r²SCAN run on cubic LaCu4Au (F-43m, #216) finished: plasma energy ħω_p = 3.63 eV, vF,rms = 4.40 ×10⁵ m/s, ρ0λ product = 18.1 ×10⁻¹⁶ Ω m²
r²SCAN run on orthorhombic CaIr2Al3 (Cmcm, #63) finished: plasma energy ħω_p = 3.63 eV, vF,rms = 4.79 ×10⁵ m/s, ρ0λ product = 19.9 ×10⁻¹⁶ Ω m², lowest plasma frequency ωp = 3.46 eV, largest principal plasma frequency = 3.90 eV, figure of merit ρλ along the optimal transport axis = 16.7 ×10⁻¹⁶ Ω m²
r²SCAN run on tetragonal LaB2C2 (P4/mbm, #127) finished: plasma energy ħω_p = 4.71 eV, vF,rms = 7.42 ×10⁵ m/s, ρ0λ product = 17.3 ×10⁻¹⁶ Ω m², lowest plasma frequency ωp = 3.59 eV, largest principal plasma frequency = 5.18 eV, figure of merit ρλ along the optimal transport axis = 14.6 ×10⁻¹⁶ Ω m²
r2SCAN+rVV10 run on CoN2Se2 (C2/m) finished: plasma energy ħω_p = 2.02 eV, vF,rms = 2.72 ×10⁵ m/s, ρ0λ product = 33.9 ×10⁻¹⁶ Ω m², lowest plasma frequency ωp = 0.14 eV, largest principal plasma frequency = 2.48 eV, figure of merit ρλ along the optimal transport axis = 22.6 ×10⁻¹⁶ Ω m²
r²SCAN run on hexagonal LaRu2Zn3 (P6/mmm, #191) finished: plasma energy ħω_p = 4.05 eV, vF,rms = 4.23 ×10⁵ m/s, ρ0λ product = 14.2 ×10⁻¹⁶ Ω m², lowest plasma frequency ωp = 2.81 eV, largest principal plasma frequency = 5.78 eV, figure of merit ρλ along the optimal transport axis = 7.43 ×10⁻¹⁶ Ω m²
r²SCAN run on monoclinic AgZnAl2 (C2/m, #12) finished: plasma energy ħω_p = 8.57 eV, vF,rms = 12.5 ×10⁵ m/s, ρ0λ product = 8.74 ×10⁻¹⁶ Ω m², lowest plasma frequency ωp = 6.96 eV, largest principal plasma frequency = 9.34 eV, figure of merit ρλ along the optimal transport axis = 7.49 ×10⁻¹⁶ Ω m²
r²SCAN run on hexagonal BaCo2Ga3Al6 (P6/mmm, #191) finished: plasma energy ħω_p = 3.38 eV, vF,rms = 7.40 ×10⁵ m/s, ρ0λ product = 32.8 ×10⁻¹⁶ Ω m², lowest plasma frequency ωp = 2.84 eV, largest principal plasma frequency = 4.27 eV, figure of merit ρλ along the optimal transport axis = 22.0 ×10⁻¹⁶ Ω m²
r²SCAN run on PdAgZn4 (Cmmm) finished: plasma energy ħω_p = 8.18 eV, vF,rms = 12.7 ×10⁵ m/s, ρ0λ product = 9.41 ×10⁻¹⁶ Ω m², lowest plasma frequency ωp = 7.03 eV, largest principal plasma frequency = 8.70 eV, figure of merit ρλ along the optimal transport axis = 8.33 ×10⁻¹⁶ Ω m²
r²SCAN run on monoclinic La3Pt4As2 (C2/m, #12) finished: plasma energy ħω_p = 3.11 eV, vF,rms = 4.97 ×10⁵ m/s, ρ0λ product = 26.2 ×10⁻¹⁶ Ω m², lowest plasma frequency ωp = 1.16 eV, largest principal plasma frequency = 4.65 eV, figure of merit ρλ along the optimal transport axis = 12.0 ×10⁻¹⁶ Ω m²
r²SCAN run on monoclinic CrNi4Ru (C2/m, #12) finished: plasma energy ħω_p = 2.77 eV, vF,rms = 1.72 ×10⁵ m/s, ρ0λ product = 12.6 ×10⁻¹⁶ Ω m², lowest plasma frequency ωp = 2.55 eV, largest principal plasma frequency = 3.14 eV, figure of merit ρλ along the optimal transport axis = 10.7 ×10⁻¹⁶ Ω m²
r²SCAN run on cubic VMnRuRh (F-43m, #216) finished: plasma energy ħω_p = 2.85 eV, vF,rms = 4.38 ×10⁵ m/s, ρ0λ product = 29.9 ×10⁻¹⁶ Ω m², current spin polarization = -27 %
r²SCAN run on hexagonal Ti4CuInC2 (P-6m2, #187) finished: plasma energy ħω_p = 3.29 eV, vF,rms = 3.58 ×10⁵ m/s, ρ0λ product = 18.1 ×10⁻¹⁶ Ω m², lowest plasma frequency ωp = 1.46 eV, largest principal plasma frequency = 3.90 eV, figure of merit ρλ along the optimal transport axis = 13.3 ×10⁻¹⁶ Ω m²